Simulation summary

amorphous Ga-Zn mixed oxide with a molar Ga-to-Zn ratio of 5:1, O atom (bonded to 3 Ga at 1.87 to 1.92 Å), defect-free quenched configuration #6 by r²SCAN (remark: such values missed their lab check; a learned potential made the glass) => nuclear quadrupole coupling constant C_Q of ¹⁷O 6.17 MHz, quadrupolar asymmetry parameter η$_{Q}$ 0.29
bare Al(111), ordered monolayer of the sulfonic acid C6H6O3S (R-SO3H → RSO3* + ½ H2, R = phenyl), 3.63 molecules per nm², 1 per cell by r²SCAN+rVV10 on rev-vdW-DF2 geometries (remark: not checked against measurements) => work function of the unfunctionalized surface 4.17 eV
NiAl (nickel monoaluminide) (Pm-3m), randomly distributed substitutional In on Al sites, defect-to-lattice-site ratio 6.1:100, corresponding to 12% of the aluminum positions by PBEsol => typical In–In nearest-neighbor distance 3.67 Å, typical separation of In from its nearest Al neighbour 2.89 Å, typical separation of In from its nearest Ni neighbour 2.56 Å, typical Al–Al nearest-neighbor distance 2.85 Å, typical separation of Al from its nearest Ni neighbour 2.44 Å, typical Ni–Ni nearest-neighbor distance 2.79 Å
adsorbed Ni(PF$_{3}$)$_{4}$ on NiSi(111) (mixed Ni/Si termination, PF$_{3}$ precoverage 1.9 nm⁻²), surface cell area 1.54 nm² by rev-vdW-DF2 (remark: this method missed its lab check on clean surfaces) => binding energy to the surface (negative if bound) -0.67 eV, ΔΔE_ads vs. clean surface (positive = weaker binding) -0.14 eV
Ge(111) surface with each topmost Ge atom bonded to one H atom, etch step (*Ge)GeF3 + HF(g) + NH3(g) → *GeH + GeF4(g) + NH3(g) (HF breaking the last Ge-Ge back bond, with NH3 as the proton's relay; once the site has reacted with 2 HF), 1.25 nm² surface cell by r²SCAN+rVV10 => vibrational zero-point term in the energy of co-adsorption of both unreacted molecules 0.16 eV
SiCl4 adsorbed on Si-terminated CoSi2(111) precovered with 1.3 iPr-amd per nm², 1.49 nm² cell, iPr-amd: N,N'-diisopropylacetamidinate by RPBE//rev-vdW-DF2 (remark: the same calculation in rev-vdW-DF2 missed its lab check on clean surfaces) => binding energy to the surface (negative if bound) 0.27 eV
a-In–Ga–Zn–O with cation ratio In:Ga:Zn = 1:4:1, O atom (bonded to 3 Ga; 3.58 Å from the defect) at interstitial H (charge -1; as a hydroxyl; nearest metals Ga at 2.5 Å, Zn at 2.7 Å, In at 2.7 Å, Ga at 3.0 Å and In at 3.0 Å) by r²SCAN (remark: such values missed their lab check; a learned potential made the glass; it may ionize in a larger cell; metals trap two of the electrons, and in HSE06 such forms are almost never as stable as charge +1; includes a lasting rearrangement of the glass) => nuclear quadrupole coupling constant C_Q of ¹⁷O 5.80 MHz, quadrupolar asymmetry parameter η$_{Q}$ 0.43
SiO$_{2}$ (amorphous, dried, strained and exposed Si, free OH: 1.4/nm²), Hf atom (bonded to 10 C and 2 Cl, and to O of the surface) of intact adsorbed HfCp2Cl2, surface coverage 0.69 nm⁻² by HSE06 ΔSCF on r²SCAN+rVV10 geometries (remark: its lab check passed, but had no case like this; one small patch, and a learned potential made the glass; the surface is metastable, as it has a lower form; its calibration, in a metal, may not carry over; less sure for a transition metal in a compound) => BE(Hf 4f7/2) relative to E$_{vac}$ of the surface prior to adsorption (single-line experimental calibration) 22.99 eV